Simulation summary

compound, space group, theory, result
Ti6Pd5Ge, Cmmm, DFT-r2SCAN, Ge 4p orbital occupancy per atom 3.2; occupied Ge 4p band centre relative to EF -3.62 eV
BaSrRu2O8, R-3, DFT-r2SCAN, Ba 5p orbital occupancy per atom 5.9; occupied Ba 5p band center relative to the valence band maximum -12.14 eV; Ru 4d orbital occupancy per atom 5.4; occupied Ru 4d band center relative to the valence band maximum -5.73 eV; O 2p orbital occupancy per atom 4.8; occupied O 2p band center relative to the valence band maximum -3.80 eV
Sr4Cu3Mn2O4S4, Ibam, DFT-r2SCAN, S 3p orbital occupancy per atom 5.2; occupied S 3p band centre relative to EF -3.95 eV
Zr2Mn3Ni, R-3m, DFT-r2SCAN, Zr 4d orbital occupancy per atom 3.2; occupied Zr 4d band centre relative to EF -2.00 eV; Mn 3d orbital occupancy per atom 5.7; occupied Mn 3d band centre relative to EF -2.41 eV; Ni 3d orbital occupancy per atom 8.8; occupied Ni 3d band centre relative to EF -2.30 eV
LaPd10Cu2, Fmmm, DFT-r2SCAN, La 5d orbital occupancy per atom 1.9; occupied La 5d band centre relative to EF -2.77 eV; La 4f orbital occupancy per atom 0.2; occupied La 4f band centre relative to EF -1.90 eV; Pd 4d orbital occupancy per atom 9.3; occupied Pd 4d band centre relative to EF -2.40 eV
LaBi3Mn8O20, Pm, r2SCAN+U, Bi 6p orbital occupancy per atom 1.2; occupied Bi 6p band center relative to the valence band maximum -4.23 eV; Mn 3d orbital occupancy per atom 4.8; occupied Mn 3d band center relative to the valence band maximum -3.88 eV; O 2p orbital occupancy per atom 5.0; occupied O 2p band center relative to the valence band maximum -3.21 eV
CrRhPt2, I-4m2, DFT-r2SCAN, Cr 3d orbital occupancy per atom 4.9; occupied Cr 3d band centre relative to EF -2.08 eV; Rh 4d orbital occupancy per atom 8.2; occupied Rh 4d band centre relative to EF -2.71 eV; Pt 5d orbital occupancy per atom 8.9; occupied Pt 5d band centre relative to EF -3.77 eV
TiRhIrCu, Pmmm, DFT-r2SCAN, Ti 3d orbital occupancy per atom 2.8; occupied Ti 3d band centre relative to EF -2.73 eV; Rh 4d orbital occupancy per atom 8.4; occupied Rh 4d band centre relative to EF -2.75 eV; Ir 5d orbital occupancy per atom 8.1; occupied Ir 5d band centre relative to EF -2.97 eV
TiVMnN, I4mm, DFT-r2SCAN, Ti 3d orbital occupancy per atom 2.7; occupied Ti 3d band centre relative to EF -2.93 eV; V 3d orbital occupancy per atom 3.9; occupied V 3d band centre relative to EF -2.18 eV; Mn 3d orbital occupancy per atom 5.7; occupied Mn 3d band centre relative to EF -2.70 eV
NaInGa2Cl8, P-3, r2SCAN+rVV10, In 5s orbital occupancy per atom 2.0; occupied In 5s band center relative to the valence band maximum -1.23 eV; In 5p orbital occupancy per atom 0.6; Ga 4s orbital occupancy per atom 0.8; occupied Ga 4s band center relative to the valence band maximum -7.87 eV; Ga 4p orbital occupancy per atom 1.5
K3Ni2O4, P2_1/m, r2SCAN+U, K 3p orbital occupancy per atom 5.9; occupied K 3p band center relative to the valence band maximum -13.32 eV; Ni 3d orbital occupancy per atom 8.3; occupied Ni 3d band center relative to the valence band maximum -2.66 eV; O 2p orbital occupancy per atom 5.1; occupied O 2p band center relative to the valence band maximum -2.88 eV
Mn2CoIn, Imm2, DFT-r2SCAN, Mn 3d orbital occupancy per atom 5.6; occupied Mn 3d band centre relative to EF -2.99 eV; Co 3d orbital occupancy per atom 7.8; occupied Co 3d band centre relative to EF -2.24 eV; In 5s orbital occupancy per atom 1.3; occupied In 5s band centre relative to EF -6.69 eV
La2Ir4InSb3, P-4m2, DFT-r2SCAN, In 5s orbital occupancy per atom 1.1; occupied In 5s band centre relative to EF -6.32 eV; In 5p orbital occupancy per atom 2.1; occupied In 5p band centre relative to EF -3.61 eV; Sb 5s orbital occupancy per atom 1.5; occupied Sb 5s band centre relative to EF -10.65 eV
TiTaMnCo, F-43m, DFT-r2SCAN, Ti 3d orbital occupancy per atom 2.9; occupied Ti 3d band centre relative to EF -2.16 eV; Ta 5d orbital occupancy per atom 4.1; occupied Ta 5d band centre relative to EF -2.67 eV; Mn 3d orbital occupancy per atom 6.0; occupied Mn 3d band centre relative to EF -1.60 eV
CaPdSn3, I4mm, DFT-r2SCAN, Pd 4d orbital occupancy per atom 9.4; occupied Pd 4d band centre relative to EF -3.73 eV; Sn 5s orbital occupancy per atom 1.5; occupied Sn 5s band centre relative to EF -7.34 eV; Sn 5p orbital occupancy per atom 2.8; occupied Sn 5p band centre relative to EF -3.25 eV
ZrV2Al5, I4/mmm, DFT-r2SCAN, Zr 4d orbital occupancy per atom 3.5; occupied Zr 4d band centre relative to EF -2.41 eV; V 3d orbital occupancy per atom 4.0; occupied V 3d band centre relative to EF -1.73 eV; Al 3p orbital occupancy per atom 2.2; occupied Al 3p band centre relative to EF -3.59 eV
Zr3Ni, Pnma, DFT-r2SCAN, Zr 4d orbital occupancy per atom 3.1; occupied Zr 4d band centre relative to EF -1.60 eV; Ni 3d orbital occupancy per atom 8.8; occupied Ni 3d band centre relative to EF -2.59 eV
C9H8N2O6, P-1, r2SCAN+rVV10, C 2p orbital occupancy per atom 2.5; occupied C 2p band center relative to the valence band maximum -5.32 eV; H 1s orbital occupancy per atom 0.5; occupied H 1s band center relative to the valence band maximum -6.11 eV; O 2p orbital occupancy per atom 4.5; occupied O 2p band center relative to the valence band maximum -4.10 eV
K8Au6O, R-3, DFT-r2SCAN, K 3p orbital occupancy per atom 6.0; occupied K 3p band center relative to the valence band maximum -13.81 eV; Au 5d orbital occupancy per atom 9.9; occupied Au 5d band center relative to the valence band maximum -2.63 eV; O 2p orbital occupancy per atom 5.4; occupied O 2p band center relative to the valence band maximum -0.13 eV
Y2Al3Sn4, Cmce, DFT-r2SCAN, Y 4d orbital occupancy per atom 2.1; occupied Y 4d band centre relative to EF -2.66 eV; Al 3p orbital occupancy per atom 2.0; occupied Al 3p band centre relative to EF -4.53 eV; Sn 5s orbital occupancy per atom 1.3; occupied Sn 5s band centre relative to EF -7.67 eV
RaGa2Sb2O7, R32, DFT-r2SCAN, Ga 4s orbital occupancy per atom 0.5; occupied Ga 4s band center relative to the valence band maximum -5.70 eV; Ga 4p orbital occupancy per atom 0.8; occupied Ga 4p band center relative to the valence band maximum -3.39 eV; Sb 5s orbital occupancy per atom 1.4; occupied Sb 5s band center relative to the valence band maximum -5.69 eV
BiPt2O4, I4_1/a, DFT-r2SCAN, Bi 6s orbital occupancy per atom 1.8; occupied Bi 6s band centre relative to EF -9.50 eV; Bi 6p orbital occupancy per atom 1.3; occupied Bi 6p band centre relative to EF -5.07 eV; Pt 5d orbital occupancy per atom 8.2; occupied Pt 5d band centre relative to EF -3.22 eV
Ti6RuAl, C2/m, DFT-r2SCAN, Ti 3d orbital occupancy per atom 2.9; occupied Ti 3d band centre relative to EF -1.44 eV; Ru 4d orbital occupancy per atom 7.4; occupied Ru 4d band centre relative to EF -3.04 eV; Al 3p orbital occupancy per atom 2.6; occupied Al 3p band centre relative to EF -2.80 eV
Pd6InBi, P4/mmm, DFT-r2SCAN, Pd 4d orbital occupancy per atom 9.4; occupied Pd 4d band centre relative to EF -2.59 eV; In 5s orbital occupancy per atom 1.2; occupied In 5s band centre relative to EF -5.86 eV; In 5p orbital occupancy per atom 1.9; occupied In 5p band centre relative to EF -3.71 eV
V6AlGe, Pm-3, DFT-r2SCAN, Ge 4p orbital occupancy per atom 3.3; occupied Ge 4p band centre relative to EF -3.57 eV
C2H2O4Pb (lead diformate), P2_12_12_1, r2SCAN+rVV10, C 2p orbital occupancy per atom 2.0; occupied C 2p band center relative to the valence band maximum -6.44 eV; O 2p orbital occupancy per atom 4.7; occupied O 2p band center relative to the valence band maximum -3.62 eV
BaIn2Ge2, P-3m1, DFT-r2SCAN, Ge 4s orbital occupancy per atom 1.5; occupied Ge 4s band centre relative to EF -8.17 eV; Ge 4p orbital occupancy per atom 3.3; occupied Ge 4p band centre relative to EF -2.40 eV
LiBeSb, P63mc, DFT-r2SCAN, Sb 5s orbital occupancy per atom 1.3; occupied Sb 5s band center relative to the valence band maximum -10.13 eV; Sb 5p orbital occupancy per atom 3.7; occupied Sb 5p band center relative to the valence band maximum -3.41 eV
Ti4Ir7Si6, Im-3m, DFT-r2SCAN, Ti 3d orbital occupancy per atom 2.8; occupied Ti 3d band centre relative to EF -2.99 eV; Ir 5d orbital occupancy per atom 8.0; occupied Ir 5d band centre relative to EF -4.13 eV; Si 3p orbital occupancy per atom 2.9; occupied Si 3p band centre relative to EF -4.93 eV
GdUIr2, P2_1/m, DFT-r2SCAN, U 5f orbital occupancy per atom 2.8; occupied U 5f band centre relative to EF -1.21 eV; Ir 5d orbital occupancy per atom 7.9; occupied Ir 5d band centre relative to EF -2.93 eV
Pd9Cu2Bi, P4/mmm, DFT-r2SCAN, Bi 6p orbital occupancy per atom 2.9; occupied Bi 6p band centre relative to EF -4.66 eV
YPd2Ga3, P6/mmm, DFT-r2SCAN, Ga 4p orbital occupancy per atom 2.3; occupied Ga 4p band centre relative to EF -3.62 eV